Q: What does DFT (r2SCAN) give for a (100) slab of Au3In (thickness ≈ 7 Å)?
A: The D(E) averaged from about 0.2 eV below to about 0.2 eV above E_F is 0.412 states/eV per atom.

Q: What does DFT (r2SCAN) give for the (010) surface of Mn2CoNiP2 in P21/m (6.8 Å film)?
A: The D(E) averaged from about 0.2 eV below to about 0.2 eV above E_F is 0.480 states/eV per atom, the spin polarization P close to the Fermi level is 24.90 % and the largest atomic spin magnetic moment is 3.481 Bohr magnetons.

Q: What does DFT (LDA) give for the (111) surface of LuGa3 in Pm-3m (7.2 Å film) (remark: doubtful)?
A: The D(E) averaged from about 0.2 eV below to about 0.2 eV above E_F is 0.519 states/eV per atom.

Q: What does DFT-PBEsol give for the (10-10) face of La2Pd4CdPb in P-3m1, no. 164 (8.1 Å thick layer)?
A: The D(E) averaged from about 0.2 eV below to about 0.2 eV above E_F is 0.670 states/eV per atom.

Task: estimate the LDA (VWN) result for a 2D form of YCl in R-3m, no. 166 (1L).
Answer: D(E) averaged from about 0.2 eV below to about 0.2 eV above E_F 1.549 states/eV per atom

As measured, Fe0.6Ni0.4 (alloy, Fm-3m) has an ordered moment of 2.44 μB (polycrystal, for Fe, 298 K, disordered, neutron scattering).
Task: estimate the DFT-PBEsol result for Fe3Ni2 in Immm, no. 71.
Answer: D(E) averaged from about 0.2 eV below to about 0.2 eV above E_F 0.919 states/eV per atom, spin polarization P close to the Fermi level -38.24 % and largest atomic spin magnetic moment 2.554 Bohr magnetons

Task: estimate the DFT (LDA) result for the (001) face of rock-salt LuBi (12.5 Å thick layer).
Answer: D(E) averaged from about 0.2 eV below to about 0.2 eV above E_F 0.132 states/eV per atom

Task: estimate the vdW-DF-cx result for a 2D form of MoReS4 in Cm, no. 8 (2 monolayers).
Answer: D(E) averaged from about 0.2 eV below to about 0.2 eV above E_F 0.460 states/eV per atom

Task: estimate the vdW-DF-C09 result for the (10-11) face of Au2In3Sn in R-3m, no. 166 (8.0 Å thick layer) (remark: doubtful).
Answer: D(E) averaged from about 0.2 eV below to about 0.2 eV above E_F 0.396 states/eV per atom

Q: What does DFT-PBEsol give for the (100) surface of Ga3SbS4 in I4/mmm (5.4 Å film) (remark: doubtful)?
A: The D(E) averaged from about 0.2 eV below to about 0.2 eV above E_F is 0.355 states/eV per atom.

Q: What does DFT-PBE give for the (010) face of ordered Zr1.5Ti0.5N in Amm2, no. 38 (11.5 Å thick layer)?
A: The D(E) averaged from about 0.2 eV below to about 0.2 eV above E_F is 0.843 states/eV per atom.

Q: What does DFT-PBEsol give for the (11-20) surface of Ti2TaW3 in P3m1 (4.5 Å film)?
A: The D(E) averaged from about 0.2 eV below to about 0.2 eV above E_F is 1.462 states/eV per atom.